Simulation summary

r2SCAN on r2SCAN+rVV10 geometries gives a substrate-free Hf₀.₅Zr₀.₅O₂ film with a thickness of 8 cation layers, cut parallel to the (001) plane of the polar Pca21 crystal (polar c axis, alternating Hf and Zr planes, 2 H₂O adsorbed on each surface per 26 Å² cell, surfaces labeled by the as-cut polarization) (remark: not checked against measurements) an energy of the parent bulk crystal relative to the bulk monoclinic (P21/c) phase of 55.3 meV per cation.
LDA on r2SCAN+rVV10 geometries predicts that a substrate-free ZrO₂ film with a thickness of 6 cation layers, cut parallel to the (001) plane of the polar Pca21 crystal (bulk P ∥ c, 1×2 cell, 3 × [OH⁻(ads) on the +P face, H⁺(ads) on the −P face] per 53 Å² cell) (remark: not checked against measurements) has an energy of the parent bulk crystal relative to the bulk monoclinic (P21/c) phase of 40.1 meV per cation.
r2SCAN on r2SCAN+rVV10 geometries gives a free-standing (101) slab of tetragonal (P42/nmc) HfO₂ with 5 cation layers (2 oxygen per 45 Å² of each face exchanged for 2 fluorine apiece, indices for lattice parameters 3.6, 3.6 and 5.2 Å) (remark: not checked against measurements) an energy of the parent bulk crystal relative to the bulk monoclinic (P21/c) phase of 147.5 meV per cation.